DFT results

Ca2LaRuO6 [P-1] was studied in HSE06 (remark: not the ground state), where its lowest zone-centre optic mode frequency (negative when imaginary) equals 83.07 cm^-1.

Within HISS, ZrVRu2 [Fm-3m] is found to have a lowest zone-centre optic mode frequency (negative when imaginary) of 167.0 cm^-1.

Rb4HgP2 [R-3m] was studied in PBEsol, where its lowest zone-centre optic mode frequency (negative when imaginary) equals 38.90 cm^-1.

Within r2SCAN, NaPS3 [Immm] is found to have a lowest zone-centre optic mode frequency (negative when imaginary) of -69.19 cm^-1, a mean electronic dielectric constant ε∞ of 3.998 and a mean long-wavelength refractive index of 1.999.